r²SCAN+rVV10 run on CH2-bridged OSG (SiCOH) with CH2 at 25% of the bridging sites (modeled as Si32C16O48H32), reaction Si-C + H2S → Si-SH + H-C of one molecule with one Si-C bond, at one 1.9 Å bond picked for a low product, with the attacked Si bonded to 1 O and 3 C, and the leaving C to 2 H and 2 Si at angles of 108°, 109° and 117° to the bond, with the molecule beside it, before it reacts (remark: the glass is a bond-switching model) finished: interatomic distance from the attacked Si center to the leaving-group C = 1.89 Å, distance between the attacked Si and the S of the molecule = 4.92 Å, d(S_molecule–H_transferred) = 1.34 Å, distance between the leaving C and the transferred H = 5.42 Å
LAK on r²SCAN geometries run on low-density amorphous InGaZnO4 (5.24 g/cm³), In atom (neighbours O at 2.05, 2.12, 2.23 and 2.26 Å; nearest metal Ga at 3.11 Å; 2.0 Å from the defect) with the most spin in its sphere at an O vacancy with one H 3.9 Å away (charge 0; as H on metal; the missing O was bonded to 1 In, 2 Ga and 1 Zn; the metals nearest to the vacant site are In at 2.0 Å, Zn at 2.3 Å, Zn at 2.4 Å, In at 2.6 Å and Zn at 3.5 Å) (remark: not checked against measurements; a learned potential made the glass; it may ionize in a larger cell; the isotropic part lacks core polarization; this form is never the stable one in HSE06) finished: ¹¹⁵In Fermi contact hyperfine coupling = 3376 MHz, ¹¹⁵In A-tensor principal value (smallest by absolute value) = 3307 MHz, intermediate-magnitude principal value of the ¹¹⁵In hyperfine tensor = 3313 MHz, largest-magnitude principal value of the ¹¹⁵In hyperfine tensor = 3507 MHz
DFT-r2SCAN run on amorphous ternary oxide containing indium and zinc in a mole ratio of 1 to 2, O atom (bonded to 2 In and 2 Zn; 3.96 Å from the defect) at an O vacancy (charge 0; the missing O was bonded to 2 In and 1 Zn; nearest metals Zn at 1.6 Å, In at 1.7 Å, In at 1.8 Å, In at 3.3 Å and Zn at 3.6 Å) (remark: not checked against measurements; a learned potential made the glass; with the core hole its sign may differ) finished: initial-state O 1s core-level shift (CLS) from the mean O binding energy in the defect-free film = 0.16 eV, initial-state contribution to the O 1s binding energy shift, referenced to the same atom with no defect present = 0.06 eV
r²SCAN+rVV10 on rescaled rev-vdW-DF2 geometries run on Ru(10-10) with one top-layer Ru atom replaced by Co (remark: the same calculation in rev-vdW-DF2 missed its lab check on pure metals; its moment differs between functionals, so its structure may too; reference state: its moment differs between functionals, so its structure may too; reference state: a lower magnetic state may have been missed) finished: segregation energy E_seg with respect to the same type of site at a depth of 4.6 Å (negative if this site is favoured) = -0.76 eV
r²SCAN ΔSCF on r²SCAN+rVV10 geometries run on β-Si3N4(0001) surface with 6.0 OH and 6.0 NH groups per nm², C atom (bonded to 3 H and Ga; one of 3 alike) of intact adsorbed GaMe3, coverage = 0.67/nm2 (remark: its lab check passed, but had no case like this; the surface is metastable, as it has a lower form) finished: BE(C 1s) relative to E_vac of the surface prior to adsorption (single-line experimental calibration) = 288.80 eV
DFT-r2SCAN run on a-InGaZnO (In:Ga:Zn = 3:1:1), O atom (bonded to 4 In; 3.84 Å from the defect) at an O vacancy (charge 0; the missing O was bonded to 3 In and 1 Zn; nearest metals In at 1.8 Å, In at 2.1 Å, Zn at 2.4 Å, In at 2.4 Å and Ga at 2.9 Å) (remark: not checked against measurements; a learned potential made the glass; with the core hole its sign may differ) finished: initial-state O 1s core-level shift (CLS) from the mean O binding energy in the defect-free film = 0.41 eV, initial-state contribution to the O 1s binding energy shift, referenced to the same atom with no defect present = 0.12 eV
PBE0-D3(BJ)/SMD//B3LYP-D4 with no outer waters and a literature proton hydration energy run on the aqueous equilibrium [Mn(C4H5O6)(H2O)4]⁺ ⇌ [Mn(C4H4O6)(H2O)3] + H2O + H⁺, ligand, in any protonation state: L-tartrate (remark: the same calculation in ωB97M-V/SMD missed its lab check; the method's mean absolute error on like measurements is 4.1 log units) finished: acid dissociation constant (pKa) at 25 °C = 1.3
r²SCAN with HSE06 band edges run on InAl3P4 (P-43m), Mn on In's site, an ordered alloy (remark: less sure for a partly filled d or f shell; the host's gap may be too narrow; this method missed its lab check) finished: E(1+/0) - E_VBM = 0.41 eV, E_CBM - E(1+/0) = 1.99 eV, E(0/1-) - E_VBM = 0.77 eV, E_CBM - E(0/1-) = 1.64 eV